Computed values

At the vdW-DF2 level, 1,2,4-triazole adsorbed on bare Cu(111) (coverage 1.14 per nm², intact) (remark: the same calculation in r2SCAN+rVV10 missed its lab check) shows an adsorption energy (negative if bound) of -0.55 eV.
According to r2SCAN+rVV10, CoCp2 adsorbed on Ru(0001), with a quarter layer of O in hcp hollows (2×2) (coverage 0.99 per nm², intact) (remark: not checked against measurements) has an adsorption energy (negative if bound) of -1.65 eV.
At the rev-vdW-DF2 level, BH3 adsorbed on Ni(111) (remark: this method missed its lab check) shows an adsorption energy (negative if bound) of -2.28 eV.
According to vdW-DF2, Sn(NMe2)4 adsorbed on bare Co(0001) (coverage 0.68 per nm², intact) (remark: the same calculation in r2SCAN+rVV10 missed its lab check; at best metastable, as a reacted form is lower in r2SCAN+rVV10) has an adsorption energy (negative if bound) of -0.99 eV.
At the RPA+rSE@PBEsol//r2SCAN+rVV10 level, SiCl4 adsorbed on bare bixbyite Y2O3(111) (coverage 0.52 per nm², intact) (remark: not checked against measurements; at best metastable, as a reacted form is lower in r2SCAN+rVV10) shows an adsorption energy (negative if bound) of -0.81 eV.
At the r2SCAN+rVV10 level, BF₃ on amorphous HfO₂ with 6.7 OH/nm² (coverage 0.84 per nm², intact) (remark: not checked against measurements; one small patch, and a learned potential made the glass; a bond of the surface opens) shows an adsorption energy (negative if bound) of -2.00 eV.
According to ωB97M-V//r2SCAN+rVV10, ZnEt2 adsorbed on amorphous Si2N2O with 1.7 NH2, 3.4 OH and 3.4 NH per nm² (coverage 0.85 per nm², intact) (remark: not checked against measurements; one small patch, and a learned potential made the glass; the surface is metastable, as it has a lower form) has an adsorption energy (negative if bound) of -0.85 eV.
According to HSE06-D3//r2SCAN+rVV10, atomic fluorine on chlorine-terminated germanium (100) (2×1) with one chlorine per dimer atom (coverage 0.78 per nm²) (remark: not checked against measurements; a bond of the surface opens) has an adsorption energy (negative if bound) of -3.05 eV and an adsorption energy (against half a free F2 molecule) of -2.28 eV.
According to HSE06-D3//r2SCAN+rVV10, Zr(OtBu)4 adsorbed on hydroxylated α-Al2O3(0001), with 15.3 bridging OH per nm² (coverage 0.73 per nm², intact) (remark: not checked against measurements) has an adsorption energy (negative if bound) of -1.25 eV.
According to r2SCAN+rVV10//rev-vdW-DF2, H₂ on Hf/N-terminated HfN(100) (remark: the same calculation in rev-vdW-DF2 missed its lab check; the program warned about an electronic state) has an adsorption energy (negative if bound) of -0.22 eV.
According to rev-vdW-DF2//r2SCAN+rVV10, ZrCp(NMe2)3 adsorbed on hydroxylated monoclinic ZrO2(-111), with 4.5 bridging OH per nm² (coverage 0.75 per nm², intact) (remark: not checked against measurements) has an adsorption energy (negative if bound) of -1.20 eV.
According to HSE06-D3//r2SCAN+rVV10, atomic Cl adsorbed on α-quartz SiO2(0001) with 9.7 F per nm² (coverage 0.70 per nm²) (remark: not checked against measurements) has an adsorption energy (negative if bound) of -0.15 eV and an adsorption energy (against half a free Cl2 molecule) of 1.16 eV.
At the RPBE-D3//r2SCAN+rVV10 level, adsorbed H₂ on unpassivated Si(100) with a p(2×2) buckled-dimer reconstruction (coverage 0.85 per nm², intact) (remark: the same calculation in r2SCAN+rVV10 missed its lab check) shows an adsorption energy (negative if bound) of -0.08 eV.
According to vdW-DF2, (2,4-dimethylpentadienyl)(ethylcyclopentadienyl)ruthenium adsorbed on bare β-Mo2N(001) (coverage 0.69 per nm², intact) (remark: the same calculation in r2SCAN+rVV10 missed its lab check; partly dissociated, with a bond stretched by over 18%; the surface is metastable, as it has a lower form) has an adsorption energy (negative if bound) of -1.96 eV.
According to RPBE//rev-vdW-DF2, CH₃NCH₂(ads) on TiSi(210) (Si-term., b < c < a) (remark: the same calculation in rev-vdW-DF2 missed its lab check) has an adsorption energy (negative if bound) of -0.65 eV and a formation energy (against CH4(g), NH3(g) and H2(g)) of 2.67 eV.
According to HSE06-D3//r2SCAN+rVV10, ZnEt2 adsorbed on bare β-Ga2O3(010) (coverage 0.73 per nm², intact) (remark: not checked against measurements; the surface is metastable, as it has a lower form; at best metastable, as a reacted form is lower in r2SCAN+rVV10) has an adsorption energy (negative if bound) of -2.42 eV.
According to rev-vdW-DF2//r2SCAN+rVV10, Pt(MeCp)Me3 adsorbed on amorphous Si3N4 with 4.3 NH2 and 4.3 NH per nm² (coverage 0.86 per nm², intact) (remark: not checked against measurements; one small patch, and a learned potential made the glass; the surface is metastable, as it has a lower form) has an adsorption energy (negative if bound) of -0.68 eV.
At the rev-vdW-DF2//r2SCAN+rVV10 level, AlMe2Cl adsorbed on fluorinated rutile TiO2(110), with 5.2 terminal F and 5.2 bridging F per nm² (coverage 0.87 per nm², intact) (remark: not checked against measurements; the gap nearly closes, so it's sensitive to the cell and method; depends on the slab's thickness; counts from the monomer, though the vapour can be largely dimers; the surface is metastable, as it has a lower form; at best metastable, as a reacted form is lower in r2SCAN+rVV10) shows an adsorption energy (negative if bound) of -1.05 eV.
At the HSE06-D3//r2SCAN+rVV10 level, pyrrole adsorbed on bare Cu2O(111) (coverage 0.81 per nm², intact) (remark: the surface is metastable, as it has a lower form) shows an adsorption energy (negative if bound) of -1.72 eV.
At the rev-vdW-DF2 level, MoOF3 adsorbed on Mo(110) (remark: this method missed its lab check) shows an adsorption energy (negative if bound) of -4.23 eV and a formation energy (against Mo(s), HF(g), H2O(g) and H2(g)) of -4.16 eV.
At the r2SCAN+rVV10 level, acetylacetone (enol) adsorbed on GaN(0001), with NH2 on three in four of the top Ga atoms and NH3 on the rest (coverage 0.95 per nm², intact) (remark: not checked against measurements; the slab has an unscreened polarization field) shows an adsorption energy (negative if bound) of -0.64 eV.
At the r2SCAN+rVV10//rev-vdW-DF2 level, CO on Si-terminated MnP-type RhSi(011), axes b < a < c (remark: the same calculation in rev-vdW-DF2 missed its lab check) shows an adsorption energy (negative if bound) of -1.32 eV and a formation energy (against CH4(g), H2O(g) and H2(g)) of 1.75 eV.
According to ωB97M-V//r2SCAN+rVV10, AlMe2(OiPr) adsorbed on hydroxylated hexagonal La2O3(0001), with 10.0 OH per nm² (coverage 0.83 per nm², intact) (remark: not checked against measurements; one of several forms of this termination; counts from the monomer, though the vapour can be largely dimers; the surface is metastable, as it has a lower form) has an adsorption energy (negative if bound) of -2.96 eV.
At the RPBE-D3//r2SCAN+rVV10 level, HBr on amorphous InGaZnO₄ with 6.9 OH/nm² (coverage 0.86 per nm², intact) (remark: not checked against measurements; one small patch, and a learned potential made the glass; the surface is metastable, as it has a lower form; at best metastable, as a reacted form is lower in r2SCAN+rVV10) shows an adsorption energy (negative if bound) of -0.44 eV.